DFT results

| Compound | Space group | System | Theory | Remark | Result |
|---|---|---|---|---|---|
| Sn$_2$Se$_3$Te | Pmn2$_1$ | - | HSE06+D3(BJ) | - | volume 25.9 Å³/atom |
| Mg$_3$ZnAl | C2/m | - | rev-vdW-DF2 | doubtful: it includes the strain energy of another functional's geometry | formation energy 0.00 eV/atom |
| Hf$_2$Ti$_2$Se$_5$Te$_3$ | Pm | two-dimensional (2D) nanosheet, 2-layer stack | r²SCAN+D3(BJ) | - | work function 5.11 eV |
| diiron carbide (Fe$_2$C) | Pbcm | (010) facet, 7.3 Å thin film | HSE06 hybrid DFT | - | work function 4.55 eV |
| Mg3La4Y | P4/mmm | (110) surface, 10.9 Å film | HSE06 hybrid DFT | - | calculated band gap 0.00 eV |
| BeTlBr$_3$ | C2/m | (001) facet, 10.8 Å thin film | HSE06 hybrid DFT | - | surface energy 0.02 J/m2 |
| AlB2P2As | I-4m2 | (100) surface, 3.4 Å film | HSE12 | - | electron affinity 3.50 eV |
| ScZr2Rh4Zn | R-3m | (11-20) surface, 11.2 Å film | HSE06 hybrid DFT | - | density of states within about 0.2 eV of the Fermi level 0.480 states/eV per atom |